Computed values

| Formula | Symmetry | Theory | Result |
|---|---|---|---|
| Ag₂ZnSeBr₂ | Cmc2₁, no. 36 | r2SCAN+rVV10 | number of 4d electrons per silver atom in filled states 9.9; mean energy of the filled silver 4d states measured from the valence band edge -2.82 eV; number of 3d electrons per zinc atom in filled states 10; mean energy of the filled zinc 3d states measured from the valence band edge -6.50 eV; number of 4p electrons per selenium atom in filled states 5.1; mean energy of the filled selenium 4p states measured from the valence band edge -2.16 eV |
| KRh₂SbAs | I4mm, no. 107 | DFT-r2SCAN | number of 5p electrons per antimony atom in filled states 3.5; centre of gravity of the occupied Sb 5p states with respect to the Fermi energy -3.61 eV; number of 4s electrons per arsenic atom in filled states 1.7; centre of gravity of the occupied As 4s states with respect to the Fermi energy -11.97 eV; number of 4p electrons per arsenic atom in filled states 3.6; centre of gravity of the occupied As 4p states with respect to the Fermi energy -4.22 eV |
| BaWO₄-II | - | DFT-r2SCAN | number of 5p electrons per barium atom in filled states 5.9; mean energy of the filled barium 5p states measured from the valence band edge -10.09 eV; number of 5d electrons per tungsten atom in filled states 3.1; mean energy of the filled tungsten 5d states measured from the valence band edge -3.76 eV; number of 2p electrons per oxygen atom in filled states 4.9; mean energy of the filled oxygen 2p states measured from the valence band edge -2.02 eV |
| Ce₂Ta₂O₇Cl₂ | C2/m, no. 12 | r2SCAN+U | number of 2p electrons per oxygen atom in filled states 4.8; mean energy of the filled oxygen 2p states measured from the valence band edge -4.58 eV; number of 3p electrons per chlorine atom in filled states 5.4; mean energy of the filled chlorine 3p states measured from the valence band edge -3.81 eV |
| Ca₂Ag₂F₇ | C2/m, no. 12 | DFT-r2SCAN | number of 4d electrons per silver atom in filled states 9.6; centre of gravity of the occupied Ag 4d states with respect to the Fermi energy -2.10 eV; number of 2p electrons per fluorine atom in filled states 5.7; centre of gravity of the occupied F 2p states with respect to the Fermi energy -3.24 eV |
| Tl₃AmS₃ | P2₁/m, no. 11 | r2SCAN+rVV10 | number of 6s electrons per thallium atom in filled states 1.8; centre of gravity of the occupied Tl 6s states with respect to the Fermi energy -4.94 eV; number of 6p electrons per thallium atom in filled states 1.0; number of 6d electrons per americium atom in filled states 2.0; number of 5f electrons per americium atom in filled states 6.4; centre of gravity of the occupied Am 5f states with respect to the Fermi energy -0.86 eV |
| Ta₃Rh | P4/mmm, no. 123 | DFT-r2SCAN | number of 5d electrons per tantalum atom in filled states 4.0; centre of gravity of the occupied Ta 5d states with respect to the Fermi energy -2.52 eV; number of 4d electrons per rhodium atom in filled states 8.2; centre of gravity of the occupied Rh 4d states with respect to the Fermi energy -3.56 eV |
| ErCrO₄ | I4₁/a, no. 88 | r2SCAN+U | number of 5d electrons per erbium atom in filled states 1.1; mean energy of the filled erbium 5d states measured from the valence band edge -4.46 eV; number of 3d electrons per chromium atom in filled states 3.9; mean energy of the filled chromium 3d states measured from the valence band edge -4.60 eV; number of 2p electrons per oxygen atom in filled states 4.8; mean energy of the filled oxygen 2p states measured from the valence band edge -3.71 eV |
| LaPdZnAl₂ | Imm2, no. 44 | DFT-r2SCAN | number of 5d electrons per lanthanum atom in filled states 2.2; centre of gravity of the occupied La 5d states with respect to the Fermi energy -2.09 eV; number of 4f electrons per lanthanum atom in filled states 0.1; centre of gravity of the occupied La 4f states with respect to the Fermi energy -1.58 eV; number of 4d electrons per palladium atom in filled states 9.4; centre of gravity of the occupied Pd 4d states with respect to the Fermi energy -3.40 eV |
| Sc₂RuGa₈ | P4/mmm, no. 123 | DFT-r2SCAN | number of 4p electrons per gallium atom in filled states 2.0; centre of gravity of the occupied Ga 4p states with respect to the Fermi energy -3.81 eV |
| YCuMo2O8 | P1 | DFT-r2SCAN | number of 2p electrons per oxygen atom in filled states 4.8; mean energy of the filled oxygen 2p states measured from the valence band edge -4.56 eV |
| Au₁₄SnGe | Amm2, no. 38 | DFT-r2SCAN | number of 5d electrons per gold atom in filled states 9.7; centre of gravity of the occupied Au 5d states with respect to the Fermi energy -4.34 eV; number of 5s electrons per tin atom in filled states 1.6; centre of gravity of the occupied Sn 5s states with respect to the Fermi energy -7.47 eV; number of 5p electrons per tin atom in filled states 2.8; centre of gravity of the occupied Sn 5p states with respect to the Fermi energy -4.57 eV |
| YbV(AsO₄)₂ | C2/m, no. 12 | r2SCAN+U | number of 4s electrons per arsenic atom in filled states 0.5; centre of gravity of the occupied As 4s states with respect to the Fermi energy -10.13 eV; number of 4p electrons per arsenic atom in filled states 1.2; centre of gravity of the occupied As 4p states with respect to the Fermi energy -6.51 eV; number of 2p electrons per oxygen atom in filled states 4.9; centre of gravity of the occupied O 2p states with respect to the Fermi energy -4.22 eV |
| Sr₂YAsO₆ | R3̄, no. 148 | DFT-r2SCAN | number of 4d electrons per yttrium atom in filled states 1.4; mean energy of the filled yttrium 4d states measured from the valence band edge -2.68 eV; number of 4s electrons per arsenic atom in filled states 0.6; mean energy of the filled arsenic 4s states measured from the valence band edge -8.65 eV; number of 4p electrons per arsenic atom in filled states 1.1; mean energy of the filled arsenic 4p states measured from the valence band edge -4.93 eV |
| Sc₃CoAl₃Ge₂ | P6̄2m, no. 189 | DFT-r2SCAN | number of 4s electrons per germanium atom in filled states 1.3; centre of gravity of the occupied Ge 4s states with respect to the Fermi energy -9.45 eV; number of 4p electrons per germanium atom in filled states 3.2; centre of gravity of the occupied Ge 4p states with respect to the Fermi energy -3.37 eV |
| K₃BiPu₂Se₆ | C2/m, no. 12 | r2SCAN+rVV10 | number of 3p electrons per potassium atom in filled states 6.0; mean energy of the filled potassium 3p states measured from the valence band edge -14.00 eV; number of 6s electrons per bismuth atom in filled states 2.0; mean energy of the filled bismuth 6s states measured from the valence band edge -10.46 eV; number of 6p electrons per bismuth atom in filled states 2.2; number of 6d electrons per plutonium atom in filled states 2.0 |
| NaTlReF₆ | P3̄1c, no. 163 | DFT-r2SCAN | number of 6s electrons per thallium atom in filled states 1.9; mean energy of the filled thallium 6s states measured from the valence band edge -3.36 eV; number of 6p electrons per thallium atom in filled states 0.3; mean energy of the filled thallium 6p states measured from the valence band edge -5.38 eV; number of 5d electrons per rhenium atom in filled states 4.4; mean energy of the filled rhenium 5d states measured from the valence band edge -3.40 eV |
| Ba₂RhAs | Amm2, no. 38 | r2SCAN+rVV10 | number of 4p electrons per arsenic atom in filled states 4.5; centre of gravity of the occupied As 4p states with respect to the Fermi energy -2.76 eV |
| CaBiGaB2O7 | Cmm2 | DFT-r2SCAN | number of 4p electrons per gallium atom in filled states 0.8; mean energy of the filled gallium 4p states measured from the valence band edge -4.35 eV; number of 2p electrons per boron atom in filled states 1.0; mean energy of the filled boron 2p states measured from the valence band edge -5.27 eV; number of 2p electrons per oxygen atom in filled states 5.0; mean energy of the filled oxygen 2p states measured from the valence band edge -3.04 eV |
| SrCuAlS3 | P21/m | DFT-r2SCAN | number of 3d electrons per copper atom in filled states 9.8; mean energy of the filled copper 3d states measured from the valence band edge -2.37 eV; number of 3p electrons per aluminum atom in filled states 1.7; number of 3p electrons per sulfur atom in filled states 5.0; mean energy of the filled sulfur 3p states measured from the valence band edge -3.76 eV |
| KScW₂O₈ | C2/c, no. 15 | DFT-r2SCAN | number of 3p electrons per potassium atom in filled states 6.0; mean energy of the filled potassium 3p states measured from the valence band edge -10.79 eV; number of 3d electrons per scandium atom in filled states 1.1; mean energy of the filled scandium 3d states measured from the valence band edge -2.67 eV; number of 5d electrons per tungsten atom in filled states 3.1; mean energy of the filled tungsten 5d states measured from the valence band edge -3.95 eV |
| Ni₅Ge | Cmmm, no. 65 | DFT-r2SCAN | number of 3d electrons per nickel atom in filled states 8.8; centre of gravity of the occupied Ni 3d states with respect to the Fermi energy -2.18 eV; number of 4s electrons per germanium atom in filled states 1.5; centre of gravity of the occupied Ge 4s states with respect to the Fermi energy -10.05 eV; number of 4p electrons per germanium atom in filled states 3.1; centre of gravity of the occupied Ge 4p states with respect to the Fermi energy -5.06 eV |
| MnCo3Sb12 | R-3 | DFT-r2SCAN | number of 3d electrons per manganese atom in filled states 5.7; centre of gravity of the occupied Mn 3d states with respect to the Fermi energy -3.08 eV; number of 3d electrons per cobalt atom in filled states 8.0; centre of gravity of the occupied Co 3d states with respect to the Fermi energy -2.01 eV; number of 5s electrons per antimony atom in filled states 1.7; centre of gravity of the occupied Sb 5s states with respect to the Fermi energy -9.60 eV |
| Sc₂Ni₃Zn₄ | Fmmm, no. 69 | DFT-r2SCAN | number of 3d electrons per scandium atom in filled states 2.1; centre of gravity of the occupied Sc 3d states with respect to the Fermi energy -2.17 eV; number of 3d electrons per nickel atom in filled states 8.9; centre of gravity of the occupied Ni 3d states with respect to the Fermi energy -2.04 eV; number of 3d electrons per zinc atom in filled states 10; centre of gravity of the occupied Zn 3d states with respect to the Fermi energy -7.59 eV |
| Ba3Pd2In3 | Cmcm | DFT-r2SCAN | number of 5p electrons per barium atom in filled states 5.9; centre of gravity of the occupied Ba 5p states with respect to the Fermi energy -14.02 eV; number of 4d electrons per palladium atom in filled states 9.5; centre of gravity of the occupied Pd 4d states with respect to the Fermi energy -2.83 eV; number of 5s electrons per indium atom in filled states 1.5; centre of gravity of the occupied In 5s states with respect to the Fermi energy -5.23 eV |
| CsLiSr₂I₆ | R3, no. 146 | r2SCAN+rVV10 | number of 5p electrons per cesium atom in filled states 6.0; mean energy of the filled cesium 5p states measured from the valence band edge -7.09 eV; number of 5p electrons per iodine atom in filled states 5.7; mean energy of the filled iodine 5p states measured from the valence band edge -0.95 eV |
| Y₂RuB₁₀ | Pbam, no. 55 | DFT-r2SCAN | number of 4d electrons per yttrium atom in filled states 1.6; centre of gravity of the occupied Y 4d states with respect to the Fermi energy -3.96 eV; number of 4d electrons per ruthenium atom in filled states 7.1; centre of gravity of the occupied Ru 4d states with respect to the Fermi energy -2.78 eV; number of 2p electrons per boron atom in filled states 2.5; centre of gravity of the occupied B 2p states with respect to the Fermi energy -4.95 eV |
| Ag₃NbF₈ | C222, no. 21 | r2SCAN+rVV10 | number of 4d electrons per silver atom in filled states 9.9; mean energy of the filled silver 4d states measured from the valence band edge -1.52 eV; number of 4d electrons per niobium atom in filled states 2.2; mean energy of the filled niobium 4d states measured from the valence band edge -7.10 eV; number of 2p electrons per fluorine atom in filled states 5.6; mean energy of the filled fluorine 2p states measured from the valence band edge -5.18 eV |
| Tl₂U₂HfTe₆ | C2/m, no. 12 | r2SCAN+rVV10 | number of 6s electrons per thallium atom in filled states 1.9; centre of gravity of the occupied Tl 6s states with respect to the Fermi energy -5.69 eV; number of 6p electrons per thallium atom in filled states 1.1; number of 6d electrons per uranium atom in filled states 2.2; number of 5f electrons per uranium atom in filled states 3.1; centre of gravity of the occupied U 5f states with respect to the Fermi energy -0.63 eV |
| TiTeO₃F₂ | P2₁/m, no. 11 | r2SCAN+rVV10 | number of 2p electrons per oxygen atom in filled states 4.9; mean energy of the filled oxygen 2p states measured from the valence band edge -2.29 eV; number of 2p electrons per fluorine atom in filled states 5.6; mean energy of the filled fluorine 2p states measured from the valence band edge -3.28 eV |
| C₄H₁₁AuBIN₂ | P1̄, no. 2 | r2SCAN+rVV10 | number of 2p electrons per boron atom in filled states 2.1; mean energy of the filled boron 2p states measured from the valence band edge -4.86 eV; number of 2p electrons per carbon atom in filled states 2.9; mean energy of the filled carbon 2p states measured from the valence band edge -6.19 eV; number of 5p electrons per iodine atom in filled states 5.5; mean energy of the filled iodine 5p states measured from the valence band edge -1.78 eV |
| AgZn(SO4)2 | C2/m | DFT-r2SCAN | number of 2p electrons per oxygen atom in filled states 4.9; mean energy of the filled oxygen 2p states measured from the valence band edge -3.67 eV |